Computed values

Pb2CuIn in P4/mmm / PBEsol / lowest q = 0 optical phonon frequency ν_opt (minus sign if imaginary) -41.46 cm⁻¹